Formula  Symmetry  Theory  Average distance from the Zr site to its 10 nearest neighbors [Å]
HfTaZrSi₆  P2, no. 3  r2SCAN  2.776